## Co at the Σ9 symmetric tilt grain boundary with [1-10] tilt axis and (114) habit plane in fcc Rh, substitutional at a Rh site 0.7 Å from the GB plane, one solute per 1.23 nm²
DFT (r2SCAN) results
remark: this method missed its lab check
solute binding energy relative to a substitutional site in bulk Rh, negative if bound: -0.17 eV